Ca4BiS2 [Cmcm]
functional: r²SCAN+rVV10
largest spin magnetic moment in an atom-centered sphere: 0.07 μ_B

Sc2IrCuIn4 [Amm2]
functional: DFT (r2SCAN)
NN Cu–In separation: 2.67 Å
NN Ir–In separation: 2.70 Å
NN Sc–Cu separation: 2.90 Å
NN Sc–Ir separation: 2.96 Å